Computed values

formula & system & method & remark & isotropic hyperfine interaction with the indium-115 nucleus [MHz] & smallest-magnitude eigenvalue of the In-115 hyperfine matrix [MHz] & intermediate-magnitude principal value of the ¹¹⁵In hyperfine tensor [MHz] & A_max(¹¹⁵In) (hyperfine principal value of largest magnitude) [MHz] \\
\hline
amorphous InGaZnO4 (cooled at 270 K/ps) & In atom (neighbours O at 2.05, 2.11, 2.12, 2.12 and 2.32 Å; nearest metal Zn at 3.23 Å; 2.29 Å from the defect) at an O vacancy (charge +1; the missing O was bonded to 3 In and 1 Ga; nearest metals In at 2.1 Å, In at 2.3 Å, Ga at 2.7 Å, In at 2.8 Å and In at 3.6 Å) & DFT-r2SCAN & not checked against measurements; a learned potential made the glass; it may ionize in a larger cell; this method's Ga and In couplings were 30 to 70% too small in two measured radicals; the isotropic part lacks core polarization; this form is never the stable one in HSE06 & 120 & 114 & 115 & 132 \\
In-Ga-Zn oxide (amorphous, 2:1:2 metal atomic ratio) & In atom (neighbours O at 2.04, 2.14, 2.14, 2.27 and 2.29 Å; nearest metal In at 3.28 Å; 2.6 Å from the defect) at an O vacancy (charge +1; the missing O was bonded to 2 In, 1 Ga and 1 Zn; nearest metals Zn at 1.9 Å, In at 2.2 Å, Ga at 2.4 Å, In at 2.6 Å and Zn at 3.1 Å) & LAK on r2SCAN geometries & not checked against measurements; a learned potential made the glass; it may ionize in a larger cell; the isotropic part lacks core polarization; this form is never the stable one in HSE06 & 195 & 189 & 190 & 205 \\
amorphous In-Zn-O with In:Zn = 1:2 & In atom (neighbours O at 2.09, 2.09, 2.09, 2.16 and 2.29 Å; nearest metal In at 3.22 Å; 3.16 Å from the defect) at an O vacancy holding one H (charge 0; as H on metal; the missing O was bonded to 1 In and 2 Zn; nearest metals Zn at 1.8 Å, Zn at 2.0 Å, In at 2.1 Å, In at 3.2 Å and Zn at 3.3 Å) & DFT-r2SCAN & not checked against measurements; a learned potential made the glass; it may ionize in a larger cell; this method's Ga and In couplings were 30 to 70% too small in two measured radicals; the isotropic part lacks core polarization; this form is never the stable one in HSE06 & 147 & 144 & 144 & 153 \\
In-Ga-Zn oxide (amorphous, 1:3:2 metal atomic ratio) & In atom (neighbours O at 2.05, 2.07, 2.14, 2.15 and 2.40 Å; nearest metal In at 3.35 Å; 4.3 Å from the defect) at an O vacancy (charge +1; the missing O was bonded to 2 Ga and 1 Zn; nearest metals Ga at 1.7 Å, Ga at 1.8 Å, Zn at 2.0 Å, Ga at 2.7 Å and Zn at 3.4 Å) & DFT-r2SCAN & not checked against measurements; a learned potential made the glass; this method's Ga and In couplings were 30 to 70% too small in two measured radicals; the isotropic part lacks core polarization; this form is never the stable one in HSE06 & 48.6 & 47.4 & 47.7 & 50.8 \\
In-Ga-Zn oxide (amorphous, 2:1:3 metal atomic ratio) & In atom (neighbours O at 2.09, 2.11, 2.11, 2.14 and 2.22 Å; nearest metal Zn at 3.15 Å; 2.44 Å from the defect) at an O vacancy (charge +1; the missing O was bonded to 2 In, 1 Ga and 1 Zn; nearest metals In at 2.4 Å, In at 2.4 Å, Zn at 2.5 Å, Ga at 2.7 Å and Ga at 3.2 Å) & HSE06 on r2SCAN geometries & not checked against measurements; a learned potential made the glass; it may ionize in a larger cell; this method's Ga and In couplings were 30 to 70% too small in two measured radicals; the isotropic part lacks core polarization; this form is never the stable one in HSE06 & 164 & 160 & 160 & 173 \\
amorphous In-Ga oxide (In:Ga = 3:1) & In atom (neighbours O at 2.11, 2.13, 2.24, 2.43, 2.63 and 2.63 Å; nearest metal Ga at 2.96 Å; 1.92 Å from the defect) with the most spin in its sphere at an O vacancy (charge +1; the missing O was bonded to 3 In and 1 Ga; nearest metals Ga at 1.7 Å, In at 1.9 Å, In at 2.4 Å, In at 3.2 Å and Ga at 3.4 Å) & DFT-r2SCAN & not checked against measurements; a learned potential made the glass; it may ionize in a larger cell; this method's Ga and In couplings were 30 to 70% too small in two measured radicals; the isotropic part lacks core polarization; this form is never the stable one in HSE06 & 2789 & 2729 & 2732 & 2907 \\